DFT results

## TaSi4C5 [P3m1], neutral Si vacancy (site 1 of 4), 40-atom cell
GGA-PBEsol results
average outward displacement of the defect's nearest neighbors: 0.251 Å
maximum displacement of a host atom from its unrelaxed position: 0.275 Å

## Ta₂NbW₃ [No. 6]
PET-OMat-S (machine-learned potential) results
average volume per atom: 17.1 Å^3/atom

## Pb2SSe [P4/mmm], (110) surface, 9.0 Å film
GGA-PBEsol results
γ_surf: 0.29 J m⁻²

## Bi2S3 [R-3m], sheet, 3 layers
rev-vdW-DF2 results
cleavage energy Ecl: 0.30 J m⁻²

## AgCuF4 [P21/c], (001) surface, 5.7 Å film
DFT-LDA results
remark: doubtful: the gap is so narrow that the bands may be crossed or inverted
theoretical smallest direct gap: 0.165 eV

## CoNi (11-20) [No. 166], 3.7 Å thick film
GGA-PBEsol results
remark: doubtful
degree of spin polarisation around EF: -80.70 %

## Al5As3Sb2 [Cm]
GGA-PBEsol results
average volume per atom: 25.2 Å^3/atom

## Ta₃TiC₄ [No. 65], neutral Ti-on-Ta antisite (Ti_Ta) (site 2 of 2), simulation box of 32 atoms
r²SCAN results
average outward displacement of the defect's nearest neighbors: -0.013 Å
maximum displacement of a host atom from its unrelaxed position: 0.024 Å